Computed values

1. rhombohedral GeSi3C3Sn (R3m): rev-vdW-DF2 lattice constant a 3.094 Å, lattice constant c 41.08 Å, density 4.560 g/cm³, mean distance to the nearest neighbour 2.011 Å
2. trigonal Ca2PbF6 (P-3m1): DFT-PBE lattice constant a 4.014 Å, lattice constant c 9.836 Å, density 4.855 g/cm³, mean distance to the nearest neighbour 2.386 Å, shortest distance from Pb to its first shell of neighbours 2.522 Å, longest distance from Pb to its first shell of neighbours 2.632 Å
3. tetragonal Pb2NbTiO6 (P4/mmm), +1.2% equibiaxial strain in (110): DFT (LDA) lattice constant a 3.955 Å, lattice constant c 7.997 Å, density 8.648 g/cm³, mean distance to the nearest neighbour 2.123 Å, shortest distance from Ti to its first shell of neighbours 1.977 Å, longest distance from Ti to its first shell of neighbours 1.981 Å
4. monoclinic HfPtSe4 (P2/m): PBE+D3(BJ) lattice constant a 5.895 Å, lattice constant b 3.738 Å, lattice constant c 6.102 Å, density 8.520 g/cm³, mean distance to the nearest neighbour 2.574 Å, β of the conventional cell 92.20 °